DFT results

When MgY4Zn2Al (R-3m) is calculated with r2SCAN, the density of states within about 0.2 eV of the Fermi level is 0.849 states/eV per atom. When Ta4CuAu2 (Cmmm) is calculated with r2SCAN, the density of states within about 0.2 eV of the Fermi level is 0.708 states/eV per atom. We ran PBEsol on Pt5IrGe2Si (Amm2) and found that its elastic Debye temperature is 222.1 K. We ran PET-MAD-S 1.6+D3(BJ) (machine-learned potential) on AsSCl (P3m1) and found that its shear modulus (Hill average) is 15.70 GPa, its Young's modulus (Hill average) is 39.29 GPa, its elastic constant C11 is 80.12 GPa, its elastic constant C12 is 29.70 GPa, its elastic constant C13 is 8.63 GPa and its elastic constant C33 is 26.49 GPa. We ran N12-SX on rubidium tetrachlorozincate (I4/mmm) and found that its calculated band gap is 4.7 eV. When RbMg4P3 (P4/mmm) is calculated with PBEsol, the volume is 24 Å³/atom. We ran PBEsol on HfSn2PtS8 (C2/m) (-3% biaxial strain in the (100) plane) and found that its energy relative to the unstrained cell is 9.564 meV/atom and its mean in-plane stress, positive in tension is -2.491 GPa. When InSbO3 (Pna2_1) is calculated with r2SCAN, the energy of formation is -1.5 eV/atom. When CdHg3Te4 (I-42m) (at 1 GPa) is calculated with r2SCAN, the lattice constant a is 6.517 Å, the lattice constant c is 13.04 Å, the density is 7.343 g/cm³, the mean distance to the nearest neighbour is 2.820 Å, the shortest distance from Te to its first shell of neighbours is 2.817 Å and the longest distance from Te to its first shell of neighbours is 2.824 Å. We ran PBEsol on Zr2FeZn (P4/mmm) and found that its elastic constant C12 is 92.95 GPa, its elastic constant C13 is 107.6 GPa, its elastic constant C33 is 168.7 GPa, its elastic constant C44 is 24.06 GPa, its largest spin moment on one atom is 0.844 μB and its Poisson's ratio (Hill average) is 0.373. When Cd2Zn2Se3Te (C2) is calculated with HSE06, the mean electron mass is 0.11 m_e. We ran HSE06 on Cd3SnSeTe3 (P4/mmm) and found that its lowest optical phonon at the zone centre (negative if imaginary) is -58.25 cm⁻¹. When IrPt5 (C2/m) is calculated with PBEsol, the volume is 15 Å³/atom. When PdAl2 (Fm-3m) (+3.6% biaxial strain in the (001) plane, other dimensions held) is calculated with optPBE-vdW (remark: without LO-TO splitting), the top optical phonon is 248 cm-1. When MgCd2HgO4 (Cmmm) is calculated with SevenNet-l3i5 (machine-learned potential), the energy of formation is -1.2 eV/atom. We ran LDA on VTaC2 (P4mm) and found that its density of states within about 0.4 eV of the Fermi level is 0.478 states/eV per atom.